[HSE06-D3(BJ)//r2SCAN+rVV10] (101) face of α-cristobalite (SiO₂) bearing 4.9 single silanols (≡Si–OH) per square nanometre, reaction O-H* + BH3 → O-BH2* + H2 (first ligand exchange), simulation cell of area 1.63 nm² (remark: not checked against measurements): E_ads before reaction (negative = bound) = -0.96 eV, E_rxn (non-interacting reactants to non-interacting products) = -1.30 eV, net energy change for adsorption plus surface reaction, starting from separated reactants and excluding product desorption = -1.39 eV, desorption energy of the gaseous byproduct = 0.09 eV